An O atom (bonded to 1 In and 2 Ga at 1.81 to 2.27 Å) in non-crystalline InGaZnO$_{4}$ formed by cooling at 270 kelvin per picosecond (defect-free, quenched sample 3) was studied in LAK on r2SCAN geometries (remark: such values missed their lab check; a learned potential made the glass), where its ¹⁷O quadrupolar coupling constant C_Q equals 4.27 MHz.